| Compound | Symmetry | Method | Result |
|---|---|---|---|
| C₁₄H₁₀Cl₂N₄ | C2/c | r2SCAN + spin-orbit coupling | valence-band spin-splitting energy 0.00 meV; α (VB spin splitting) 0.00 eV Å; conduction band spin-splitting energy 0.00 meV; coefficient α of the linear-in-k spin splitting in the conduction band 0.00 eV Å |
| Na2Sc2Bi2O | I4/mmm | HSE06 hybrid DFT | calculated E_g (with SOC) 0.00 eV |
| Ni₄IrPt₅ | P4/mmm | r2SCAN meta-GGA | first-neighbor distance r(Ni–Pt) 2.62 angstrom; shortest Ir–Ir distance 2.72 angstrom |
| Sc8Ti | I4/mmm | r2SCAN meta-GGA | magnetisation μ_0M 0.076 T; spin polarization at the Fermi level 26 % |